We ran r²SCAN on AgSbYb in #62 and found that its mean interband ε2 from 800 to 2500 nm is 11. When Sr2MgZn4Ge3 in P-4m2 is calculated with r²SCAN, the mean interband ε2 from 800 to 2500 nm is 17. We ran r²SCAN on CuNi3 in #187 and found that its mean interband ε2 from 800 to 2500 nm is 42. When HfZn12 in #139 is calculated with r²SCAN, the mean interband ε2 from 800 to 2500 nm is 35. When LaNiP in #194 is calculated with r²SCAN, the mean interband ε2 from 800 to 2500 nm is 18. When InIr2Y2 in #15 is calculated with r²SCAN, the mean interband ε2 from 800 to 2500 nm is 29. We ran r²SCAN on AgAu3Mg2 in #12 and found that its mean interband ε2 from 800 to 2500 nm is 45. When As2PtTe3Y6 in #12 is calculated with r²SCAN+rVV10, the mean interband ε2 from 800 to 2500 nm is 15. We ran r²SCAN on Sc3CuAl3Ge2 in P-62m and found that its mean interband ε2 from 800 to 2500 nm is 25. When Ag3CuSc2 in #99 is calculated with r²SCAN, the mean interband ε2 from 800 to 2500 nm is 16. We ran r²SCAN on Ge6Nb2Ta in #21 and found that its mean interband ε2 from 800 to 2500 nm is 25. We ran r²SCAN on AuGe4Na3 in #59 and found that its mean interband ε2 from 800 to 2500 nm is 18. When ordered Hf0.5Ti0.5B2 in #191 is calculated with r²SCAN, the mean interband ε2 from 800 to 2500 nm is 32. We ran r²SCAN on Ca3LaAl8 in P3m1 and found that its mean interband ε2 from 800 to 2500 nm is 47. When Ni2PtSb6 in #162 is calculated with r²SCAN, the mean interband ε2 from 800 to 2500 nm is 35. When Hf3NiIr2ZnGa2 in Amm2 is calculated with r²SCAN, the mean interband ε2 from 800 to 2500 nm is 33. We ran r²SCAN on Au3FeTi8 in #123 and found that its mean interband ε2 from 800 to 2500 nm is 37. We ran r²SCAN on Al7Cu2Hf3 in #166 and found that its mean interband ε2 from 800 to 2500 nm is 43. We ran r²SCAN+rVV10 on Ir3La8PdTe4 in #166 and found that its mean interband ε2 from 800 to 2500 nm is 8.7. When HoRu2Si2 in #139 is calculated with r²SCAN, the mean interband ε2 from 800 to 2500 nm is 23. When Al8LaY3 in #156 is calculated with r²SCAN, the mean interband ε2 from 800 to 2500 nm is 39. We ran r²SCAN on Ti2Pt2Ag in P4/mbm and found that its mean interband ε2 from 800 to 2500 nm is 36. We ran r²SCAN on AsC3V4 in #194 and found that its mean interband ε2 from 800 to 2500 nm is 56. We ran r²SCAN on Ge5La5Pt2 in #12 and found that its mean interband ε2 from 800 to 2500 nm is 33. When Co3MgSc4 in #123 is calculated with r²SCAN, the mean interband ε2 from 800 to 2500 nm is 24. When Al4IrPd in #12 is calculated with r²SCAN, the mean interband ε2 from 800 to 2500 nm is 17. We ran r²SCAN on Hf3NiSn2Zr3 in #189 and found that its mean interband ε2 from 800 to 2500 nm is 26. We ran r²SCAN on Ti2Ir2In in P4/mbm and found that its mean interband ε2 from 800 to 2500 nm is 33. We ran r²SCAN on Mo3Se4 in R-3 and found that its mean interband ε2 from 800 to 2500 nm is 11. We ran r²SCAN on NbRu5Si2Zr2 in #127 and found that its mean interband ε2 from 800 to 2500 nm is 16. We ran r²SCAN+rVV10 on LaSb2Sn in #20 and found that its mean interband ε2 from 800 to 2500 nm is 25. We ran r²SCAN+rVV10 on MnNbS4 in C2/m and found that its mean interband ε2 from 800 to 2500 nm is 9.8.